Computed values

PBEsol predicts that Cl4Cs4ITl in I4/m has an ε∞ (isotropic average) of 3.009, a static refractive index n(0) averaged over directions of 1.735 and an extraordinary minus ordinary refractive index of 0.134.
PBEsol gives CsKLi2Te4Zr in P2 (on the lattice of CsKLi2ZrSe4) (remark: doubtful) an ε∞ (isotropic average) of 6.310 and a static refractive index n(0) averaged over directions of 2.512.
PBEsol gives SnO2 (tin dioxide) in P2_1 an ε∞ (isotropic average) of 3.094 and a static refractive index n(0) averaged over directions of 1.759. In experiments on SnO2 (rutile, P42/mnm), the electronic permittivity is 3.92 (low temperature) and the refractive index is 2 (approximate).
r2SCAN+D3(BJ)-ATM gives Zn4InGaO7 in P63/mmc (+2% uniaxial strain along [1-100]) an ε∞ (isotropic average) of 4.166 and a static refractive index n(0) averaged over directions of 2.041.
PBEsol gives ZnV2O6 (zinc metavanadate) in Amm2 (+2% biaxial strain in the (001) plane, other dimensions held) an ε∞ (isotropic average) of 4.048 and a static refractive index n(0) averaged over directions of 2.012.
PBEsol predicts that IO2PbSb in P2_1/m has an ε∞ (isotropic average) of 6.304 and a static refractive index n(0) averaged over directions of 2.511.
SG4 gives Cl4Cs2F2Se in I4/mmm (+0.75% uniaxial strain along [110]) an ε∞ (isotropic average) of 2.948 and a static refractive index n(0) averaged over directions of 1.717.
r2SCAN gives B2Cu2SSe2Te in C2 an ε∞ (isotropic average) of 9.322 and a static refractive index n(0) averaged over directions of 3.053.
LDA predicts that BaHIO in P6_3mc (at 1.5 GPa) has an ε∞ (isotropic average) of 3.561, a static refractive index n(0) averaged over directions of 1.887 and an extraordinary minus ordinary refractive index of 0.023.
PBEsol gives O4PTa in Amm2 (remark: doubtful) an ε∞ (isotropic average) of 4.165 and a static refractive index n(0) averaged over directions of 2.041.
LDA gives AgCl6InRb2 in Fm-3m (on the lattice of Rb2AgGaCl6) (remark: doubtful) an ε∞ (isotropic average) of 3.956 and a static refractive index n(0) averaged over directions of 1.989.
EV93 gives CN4Si2 in Aea2 (+0.5% biaxial strain in the (001) plane) an ε∞ (isotropic average) of 3.405 and a static refractive index n(0) averaged over directions of 1.845.